Calculated properties

Cl-covered Si(001)-2×1, strained by +1.5% in its plane, reaction H2(g) + Cl* → H* + HCl(g) (exchange with a surface group; the two bonds swap partners) at a surface Si atom, 2.44 nm² cell | rev-vdW-DF2//r2SCAN+rVV10 (remark: not checked against measurements) | energy barrier measured from the adsorbed state 1.88 eV | ΔETS with reactants at infinite separation as reference 1.84 eV | reverse barrier from the adsorbed products 1.19 eV
monoclinic HfO2, substitutional Mg impurity at the Hf site complexed with a vacant O site, charge -1, spin 1/2, on the O site with 3 Hf at a mean 2.08 Å, about C1 symmetry, nucleus: Mg with 6 O at 2.03 to 2.33 Å, part of the defect, 4.15 Å from the atom with the most spin | r2SCAN on HSE06 geometries (remark: the isotropic part lacks core polarization) | ²⁵Mg Fermi contact term a_iso -3.22 MHz | b(²⁵Mg) = (A∥ − a)/2 -0.43 MHz